Computed values

Task: estimate the r²SCAN+rVV10 with HSE06 band edges result for a Ga_{Sn} center in MgGa2SnAs4 in I-42m (in the growth that favours it most).
Answer: defect formation energy with E_F halfway between the VBM and CBM 0.43 eV

Task: estimate the r²SCAN+rVV10 with HSE06 band edges result for a Sr_{Sn} center in Sr2SnS4 in Ama2 (in the growth that favours it most).
Answer: defect formation energy with E_F halfway between the VBM and CBM 3.04 eV

Task: estimate the r²SCAN+rVV10 with HSE06 band edges result for a N_{Se} center in Mg2CdSe3 in Cc (site 4a at 0.37 0.26 0.63, in the growth that favours it most).
Answer: defect formation energy with E_F halfway between the VBM and CBM 2.30 eV

Task: estimate the r²SCAN+rVV10 with HSE06 band edges result for a V_{Te} center in ordered Sr0.25Ca0.75Te in Cmmm (site 4i at 0 0.25 0, in the growth that favours it most) (remark: further charges may be stable).
Answer: defect formation energy with E_F halfway between the VBM and CBM -0.01 eV

Task: estimate the r²SCAN with HSE06 band edges result for a V_{Ca} center in wollastonite (CaSiO3) in P-1 (site 2i at 0.03 0.25 0.01, in the growth that favours it most).
Answer: defect formation energy with E_F halfway between the VBM and CBM 1.42 eV

Task: estimate the r²SCAN+rVV10 with HSE06 band edges result for Te on W's site in 2H-WTe2 in P63/mmc (in the growth that favours it most).
Answer: defect formation energy with E_F halfway between the VBM and CBM 3.21 eV

Q: What does r²SCAN with HSE06 band edges give for an Al_{Si} center in Zn2Si2AsP3 in C2 (in the growth that favours it most)?
A: The defect formation energy with E_F halfway between the VBM and CBM is 0.10 eV.

Task: estimate the r²SCAN with HSE06 band edges result for C on Si's site in FeSi2 in Cmce (site 16g at 0.13 0.04 0.73, in the growth that favours it most).
Answer: defect formation energy with E_F halfway between the VBM and CBM 3.34 eV